Relaxed structures from a DFT study of Cu on In's site at the P core of the 90° Shockley partial in InP (F-43m)

They can include metastable forms and reference structures, such as a clean host or a free molecule. Learned potentials proposed many of the starting structures, and made any amorphous part.

The defect in the dipole's cell (CuIn287P288, charge -1, net moment 1 μB), relaxed in r2SCAN:
576
Lattice="20.4103 -20.5032 0.021 22.9027 20.5032 -0.0398 0 0 16.707" pbc="T T T"
P 11.417 -10.679 0.023
P 21.14 -7.264 0.003
P 28.311 -7.255 0.001
In 8.952 -6.389 0.018
In 23.552 -6.395 0.002
In 30.71 -6.394 0.028
P 37.686 -3.925 0.004
P 8.856 -3.826 0.02
P 23.699 -3.838 -0.004
P 30.797 -3.846 0.021
In 3.964 -2.985 0.006
In 18.934 -2.987 -0.004
In 26.111 -2.951 -0.002
P 3.57 -0.438 0.036
P 36.86 2.935 0.017
P 22.072 2.987 -0.012
P 15.006 3.108 -0.009
In 17.386 3.906 -0.001
In 24.498 3.857 -0.011
P 31.885 6.331 0.043
P 17.443 6.448 0.007
P 24.602 6.417 -0.007
In 34.298 7.23 0.005
In 19.838 7.285 -0.004
In 27.03 7.255 0.001
P 12.648 9.803 -0.011
P 19.842 9.835 0.004
P 27.054 9.822 -0.007
In 15.042 10.645 0.035
In 22.239 10.694 -0.009
In 29.476 10.669 0.008
P 29.44 13.238 -0.015
P 22.183 13.253 -0.015
In 17.384 14.037 -0.002
In 24.587 14.103 -0.022
In 19.626 17.497 -0.031
In 8.172 0.437 0.071
P 15 13.186 0.093
In 14.553 0.596 0.2
In 31.914 3.726 0.2
In 33.182 -2.955 0.311
P 33.802 -0.513 1.08
In 12.066 0.602 1.475
P 35.967 -0.625 1.736
P 12.759 -3.728 1.935
In 12.674 -6.313 2.032
P 30.279 -0.464 2.023
In 25.402 0.436 1.994
In 40.84 0.442 2.035
P 11.43 3.041 2.024
In 6.741 3.911 2.046
In 9.061 7.302 2.038
In 23.219 17.511 2.047
P 22.85 20.06 2.029
P 17.621 -17.51 2.087
In 20.025 -16.652 2.09
P 19.912 -14.096 2.09
P 27.082 -14.05 2.068
In 15.007 -13.288 2.098
In 22.315 -13.239 2.089
P 15.034 -10.698 2.093
P 22.289 -10.682 2.087
P 29.449 -10.667 2.079
In 31.86 -9.878 2.091
In 10.215 -9.781 2.117
In 17.457 -9.831 2.094
In 24.688 -9.811 2.087
P 17.517 -7.261 2.099
P 24.732 -7.259 2.086
P 31.844 -7.35 2.094
P 10.233 -7.187 2.104
In 19.946 -6.405 2.093
In 27.134 -6.396 2.084
P 5.221 -3.824 2.106
P 20.1 -3.844 2.097
P 27.255 -3.847 2.072
In 36.485 -3.123 2.101
In 22.531 -2.967 2.081
In 7.641 -2.929 2.144
In 15.288 -2.933 2.06
In 29.641 -2.932 2.088
P 15.907 -0.443 2.119
P 22.945 -0.427 2.057
In 4.771 0.433 2.131
In 18.284 0.427 2.108
P 4.387 2.978 2.07
P 18.511 2.984 2.085
P 25.714 2.989 2.061
In 35.408 3.659 2.089
In 28.185 3.81 2.069
In 20.908 3.853 2.084
In 13.792 3.953 2.054
P 35.501 6.286 2.069
P 21.008 6.41 2.086
P 28.249 6.386 2.08
P 13.843 6.482 2.086
In 30.693 7.216 2.134
In 16.25 7.274 2.096
In 23.413 7.276 2.084
P 16.244 9.816 2.117
P 23.437 9.837 2.082
P 30.707 9.809 2.095
In 18.636 10.669 2.094
In 25.85 10.69 2.081
P 18.582 13.217 2.094
P 25.81 13.255 2.071
In 20.966 14.09 2.076
In 28.226 14.115 2.077
P 20.835 16.645 2.057
In 34.217 -6.499 2.223
P 33.018 2.631 2.239
P 7.223 -0.387 2.259
P 34.142 -3.979 2.41
Cu 32.347 0.35 2.66
P 12.326 -0.427 3.853
In 28.91 0.408 3.961
In 37.034 0.414 3.951
P 30.652 -4.039 4.144
In 11.64 -2.892 4.089
P 26.484 -0.436 4.119
P 39.552 -0.432 4.052
In 1.12 0.432 4.147
P 14.927 2.974 4.122
P 36.83 2.964 4.13
P 7.875 3.108 4.142
In 39.258 3.824 4.123
In 10.264 3.951 4.119
P 10.258 6.488 4.121
P 24.432 16.645 4.141
In 19.623 17.536 4.13
P 21.222 -17.519 4.179
In 23.616 -16.656 4.183
P 16.272 -14.112 4.178
P 23.506 -14.103 4.178
In 18.687 -13.253 4.177
In 25.896 -13.238 4.174
P 11.421 -10.695 4.194
P 18.677 -10.69 4.177
P 25.857 -10.69 4.175
In 13.829 -9.782 4.171
In 21.09 -9.83 4.175
In 28.253 -9.849 4.17
P 21.144 -7.271 4.175
P 28.258 -7.314 4.173
P 13.862 -7.191 4.153
In 30.668 -6.547 4.183
In 16.312 -6.371 4.183
In 23.552 -6.398 4.171
In 9.029 -6.251 4.193
P 37.694 -3.899 4.198
P 16.433 -3.805 4.192
P 23.698 -3.844 4.166
P 9.065 -3.639 4.197
In 3.931 -2.998 4.183
In 18.905 -2.967 4.18
In 26.11 -2.972 4.151
P 3.527 -0.453 4.166
P 19.361 -0.435 4.238
In 14.72 0.403 4.197
In 21.8 0.434 4.178
P 29.365 2.942 4.176
P 22.092 2.986 4.166
In 31.898 3.67 4.25
In 17.319 3.836 4.165
In 24.518 3.849 4.152
P 31.885 6.297 4.229
P 17.41 6.393 4.182
P 24.62 6.416 4.164
In 34.297 7.209 4.152
In 12.655 7.302 4.172
In 19.808 7.252 4.173
In 27.046 7.268 4.163
P 12.641 9.836 4.175
P 19.827 9.806 4.177
P 27.081 9.843 4.164
In 15.049 10.634 4.212
In 22.224 10.676 4.17
In 29.506 10.717 4.173
P 22.171 13.234 4.163
P 29.509 13.305 4.158
In 17.385 14.056 4.186
In 24.572 14.089 4.157
P 15.018 13.166 4.262
In 8.354 0.59 4.377
In 32.911 -2.994 4.463
P 32.249 -0.512 4.929
In 10.842 0.593 5.634
P 30.215 -0.614 5.915
P 36.132 -0.496 6.135
In 40.798 0.43 6.141
In 29.61 -3.093 6.219
In 25.387 0.451 6.232
P 11.436 3.038 6.174
In 20.898 3.839 6.249
In 28.15 3.839 6.228
In 13.825 3.866 6.221
P 13.837 6.419 6.239
P 35.552 6.386 6.248
In 9.064 7.295 6.217
P 25.8 13.237 6.242
In 20.964 14.096 6.247
In 28.215 14.093 6.238
P 20.825 16.654 6.222
In 23.21 17.521 6.225
P 22.84 20.072 6.19
P 17.592 -17.517 6.257
In 20.005 -16.663 6.265
P 19.901 -14.104 6.269
P 27.083 -14.06 6.274
In 15.059 -13.235 6.265
In 22.306 -13.248 6.268
P 15.051 -10.662 6.257
P 22.28 -10.69 6.267
P 29.451 -10.668 6.259
In 31.855 -9.854 6.286
In 10.216 -9.785 6.277
In 17.476 -9.819 6.263
In 24.679 -9.822 6.261
P 17.531 -7.256 6.258
P 24.715 -7.271 6.263
P 31.844 -7.322 6.295
P 10.232 -7.191 6.276
In 19.957 -6.404 6.262
In 27.118 -6.429 6.262
In 12.669 -6.31 6.263
P 5.198 -3.854 6.259
P 27.21 -3.882 6.255
P 20.11 -3.847 6.258
P 12.74 -3.721 6.269
In 22.541 -2.974 6.256
In 36.49 -3.039 6.269
In 7.606 -2.931 6.258
In 15.248 -2.919 6.302
P 6.979 -0.441 6.298
P 22.961 -0.436 6.265
In 4.613 0.426 6.285
In 18.123 0.433 6.311
P 4.379 2.983 6.254
P 18.487 2.978 6.257
P 25.697 3 6.253
In 35.622 3.813 6.267
In 6.747 3.896 6.251
P 21.002 6.4 6.259
P 28.238 6.406 6.261
In 30.68 7.232 6.283
In 16.233 7.256 6.27
In 23.41 7.262 6.25
P 16.239 9.801 6.297
P 23.433 9.824 6.255
P 30.704 9.819 6.265
In 18.633 10.654 6.265
In 25.847 10.674 6.251
P 18.587 13.202 6.264
In 34.229 -6.487 6.358
P 15.657 -0.38 6.42
P 33.215 2.912 6.417
P 34.164 -3.952 6.456
In 33.788 0.395 6.74
P 10.564 -0.443 8.005
In 29.176 0.419 8.146
In 37.345 0.405 8.17
In 25.894 -13.2 8.349
In 28.279 -9.806 8.346
P 13.892 -7.23 8.331
P 37.683 -3.926 8.348
P 16.483 -3.843 8.349
P 23.705 -3.835 8.348
In 26.119 -2.951 8.335
In 11.268 -2.912 8.257
P 39.741 -0.452 8.283
P 26.661 -0.428 8.258
In 21.767 0.437 8.333
P 36.875 2.938 8.348
P 7.938 2.982 8.311
P 22.072 2.986 8.345
P 29.399 2.969 8.306
P 15.005 3.108 8.334
In 39.282 3.847 8.324
In 10.289 3.916 8.258
In 17.384 3.905 8.348
In 24.498 3.856 8.337
P 24.602 6.415 8.347
P 10.255 6.456 8.297
In 34.307 7.232 8.339
In 12.658 7.267 8.322
In 19.836 7.283 8.349
In 27.029 7.253 8.349
P 12.647 9.803 8.337
P 27.054 9.819 8.346
In 22.237 10.692 8.343
P 22.178 13.25 8.337
P 29.44 13.234 8.334
In 17.384 14.034 8.348
In 24.582 14.099 8.33
P 24.449 16.657 8.312
In 19.626 17.496 8.32
P 21.216 -17.521 8.356
In 23.609 -16.655 8.358
P 16.277 -14.093 8.36
P 23.512 -14.098 8.357
In 18.693 -13.24 8.359
P 11.418 -10.679 8.373
P 18.676 -10.677 8.357
P 25.877 -10.653 8.352
In 13.839 -9.807 8.352
In 21.089 -9.821 8.355
P 21.142 -7.261 8.356
P 28.306 -7.257 8.353
In 8.95 -6.383 8.364
In 16.334 -6.4 8.351
In 23.554 -6.393 8.352
In 30.707 -6.411 8.373
P 30.783 -3.854 8.359
P 8.852 -3.822 8.358
In 3.955 -2.989 8.352
In 18.934 -2.987 8.352
P 3.526 -0.447 8.406
P 19.347 -0.45 8.359
In 1.094 0.426 8.351
In 8.182 0.41 8.353
In 31.883 3.759 8.446
P 31.885 6.347 8.387
P 17.441 6.447 8.358
P 19.84 9.833 8.357
In 15.04 10.647 8.382
In 29.477 10.665 8.354
P 14.996 13.191 8.434
In 14.555 0.597 8.55
In 33.19 -3.073 8.635
P 33.931 -0.606 9.24
In 12.04 0.628 9.764
P 36 -0.628 10.099
P 12.743 -3.71 10.291
In 25.405 0.442 10.338
P 11.433 3.062 10.346
P 17.622 -17.508 10.444
In 20.028 -16.65 10.447
P 19.911 -14.095 10.446
P 27.089 -14.067 10.424
In 22.314 -13.238 10.442
P 15.035 -10.691 10.446
P 22.287 -10.682 10.441
P 29.45 -10.673 10.431
In 31.86 -9.883 10.441
In 17.461 -9.829 10.448
In 24.687 -9.815 10.441
P 31.844 -7.351 10.446
P 24.726 -7.263 10.44
In 19.948 -6.406 10.446
In 27.128 -6.41 10.438
In 12.669 -6.301 10.387
P 27.234 -3.856 10.428
In 22.534 -2.968 10.432
In 29.636 -3.026 10.448
In 15.278 -2.941 10.416
P 30.052 -0.488 10.355
P 22.951 -0.428 10.412
In 40.837 0.445 10.397
P 4.399 2.978 10.422
P 18.5 2.981 10.44
P 25.714 2.991 10.415
In 35.534 3.704 10.437
In 20.902 3.85 10.438
In 28.181 3.809 10.422
In 6.761 3.891 10.368
In 13.797 3.964 10.39
P 35.505 6.31 10.423
P 21.004 6.408 10.44
P 28.246 6.383 10.434
P 13.843 6.491 10.432
In 9.067 7.294 10.38
In 16.251 7.279 10.445
In 23.409 7.273 10.437
P 23.435 9.835 10.435
P 30.707 9.809 10.447
In 18.636 10.669 10.446
In 25.848 10.687 10.433
P 18.581 13.219 10.447
P 25.808 13.252 10.423
In 20.966 14.089 10.429
In 28.225 14.109 10.424
P 20.832 16.644 10.411
In 23.218 17.509 10.401
P 22.842 20.057 10.402
In 15.022 -13.276 10.451
In 10.216 -9.782 10.466
P 17.519 -7.26 10.453
P 10.232 -7.188 10.451
P 5.216 -3.828 10.453
P 20.104 -3.845 10.451
In 36.506 -3.139 10.457
In 7.64 -2.949 10.482
P 15.862 -0.443 10.498
In 4.762 0.432 10.466
In 18.254 0.426 10.476
In 30.684 7.219 10.482
P 16.243 9.821 10.467
In 34.225 -6.523 10.577
P 7.231 -0.4 10.565
P 33.029 2.878 10.606
P 34.157 -3.993 10.767
In 32.366 0.398 11.016
P 12.179 -0.393 12.205
In 11.609 -2.901 12.445
P 39.554 -0.437 12.415
In 28.846 0.421 12.404
In 37.053 0.417 12.364
In 10.306 3.965 12.444
P 21.232 -17.518 12.534
In 23.625 -16.653 12.532
P 16.272 -14.11 12.535
P 23.507 -14.102 12.531
In 18.688 -13.252 12.532
In 25.899 -13.243 12.523
P 11.42 -10.69 12.548
P 18.676 -10.69 12.531
P 25.858 -10.695 12.527
In 28.254 -9.857 12.523
In 13.83 -9.779 12.526
In 21.089 -9.831 12.53
P 21.143 -7.273 12.529
P 28.253 -7.321 12.529
P 13.861 -7.188 12.504
In 30.667 -6.573 12.544
In 16.313 -6.373 12.538
In 23.55 -6.4 12.526
In 9.026 -6.274 12.543
P 30.645 -4.056 12.525
P 16.433 -3.807 12.545
P 23.694 -3.846 12.52
P 9.052 -3.661 12.542
In 3.938 -3.001 12.533
In 18.905 -2.97 12.533
In 26.105 -2.981 12.518
P 3.551 -0.453 12.522
P 26.45 -0.436 12.484
In 1.135 0.434 12.505
In 21.796 0.434 12.53
P 29.362 2.945 12.54
P 14.907 2.984 12.474
P 22.088 2.985 12.519
P 36.842 2.965 12.51
P 7.914 3.125 12.498
In 17.311 3.835 12.519
In 24.515 3.849 12.51
In 39.275 3.829 12.486
P 17.404 6.393 12.534
P 24.617 6.414 12.518
P 10.262 6.495 12.474
In 34.307 7.217 12.523
In 12.662 7.308 12.522
In 19.805 7.25 12.527
In 27.044 7.265 12.522
P 12.642 9.84 12.529
P 19.826 9.806 12.53
P 27.079 9.84 12.517
In 22.223 10.676 12.523
In 29.503 10.712 12.528
P 22.172 13.234 12.516
P 29.503 13.3 12.509
In 17.388 14.052 12.543
In 24.574 14.089 12.509
P 24.438 16.646 12.494
In 19.628 17.529 12.489
P 37.696 -3.9 12.562
P 19.355 -0.437 12.59
In 14.642 0.423 12.552
P 31.879 6.338 12.598
In 15.052 10.631 12.567
P 15.02 13.165 12.624
In 8.266 0.616 12.675
In 31.866 3.749 12.711
In 32.932 -3.105 12.86
P 32.266 -0.621 13.506
In 10.964 0.628 14.166
P 30.183 -0.619 14.32
P 36.09 -0.504 14.506
In 40.807 0.432 14.503
P 11.425 3.09 14.548
P 22.85 20.072 14.543
P 17.596 -17.517 14.619
In 20.01 -16.663 14.619
P 19.901 -14.105 14.623
P 27.089 -14.06 14.624
In 15.057 -13.238 14.625
In 22.305 -13.248 14.621
P 15.05 -10.664 14.61
P 22.279 -10.691 14.621
P 29.453 -10.67 14.615
In 31.857 -9.858 14.644
In 10.217 -9.787 14.637
In 17.475 -9.822 14.618
In 24.677 -9.823 14.613
P 17.531 -7.26 14.611
P 24.712 -7.273 14.617
P 10.231 -7.192 14.632
In 19.957 -6.407 14.616
In 27.116 -6.435 14.622
In 12.669 -6.313 14.615
P 20.109 -3.851 14.61
P 27.199 -3.887 14.619
P 5.207 -3.846 14.615
P 12.738 -3.718 14.614
In 29.6 -3.111 14.611
In 7.628 -2.966 14.615
In 22.537 -2.976 14.612
In 36.49 -3.041 14.636
P 22.956 -0.439 14.615
In 4.661 0.437 14.62
In 25.376 0.454 14.613
P 4.396 2.988 14.603
P 18.479 2.977 14.609
P 25.696 3.001 14.609
In 20.894 3.838 14.603
In 28.15 3.833 14.619
In 35.616 3.812 14.649
In 6.762 3.9 14.624
In 13.845 3.88 14.589
P 13.834 6.428 14.597
P 21 6.4 14.612
P 28.237 6.403 14.617
P 35.549 6.386 14.614
In 9.07 7.293 14.578
In 16.235 7.257 14.627
In 23.409 7.263 14.605
P 23.434 9.826 14.609
P 30.701 9.825 14.623
In 18.635 10.654 14.62
In 25.848 10.676 14.605
P 18.59 13.203 14.621
P 25.804 13.241 14.595
In 20.967 14.096 14.602
In 28.219 14.095 14.594
P 20.831 16.654 14.58
In 23.217 17.521 14.579
P 31.844 -7.326 14.657
In 34.231 -6.499 14.729
In 15.25 -2.918 14.652
P 7.067 -0.445 14.663
In 18.105 0.433 14.655
In 30.674 7.241 14.673
P 16.24 9.802 14.653
P 15.625 -0.373 14.756
P 33.206 2.913 14.807
P 34.174 -3.967 14.87
In 33.806 0.423 15.314
P 10.541 -0.465 16.441
In 37.332 0.4 16.535
In 11.281 -2.947 16.619
P 39.734 -0.453 16.632
P 26.658 -0.433 16.622
In 29.19 0.403 16.645
P 21.223 -17.522 16.706
In 23.614 -16.655 16.712
P 16.275 -14.098 16.716
P 23.513 -14.097 16.707
In 18.69 -13.244 16.714
In 25.893 -13.194 16.7
P 18.674 -10.68 16.712
P 25.877 -10.648 16.702
In 13.839 -9.811 16.707
In 21.088 -9.824 16.71
In 28.28 -9.802 16.701
P 13.894 -7.235 16.68
In 16.335 -6.401 16.703
P 16.484 -3.843 16.697
P 19.352 -0.45 16.691
In 1.123 0.427 16.693
In 21.768 0.438 16.681
P 7.934 2.999 16.691
P 29.41 2.962 16.672
In 39.263 3.841 16.683
In 10.287 3.928 16.666
P 10.255 6.463 16.663
In 12.661 7.268 16.688
P 24.457 16.662 16.667
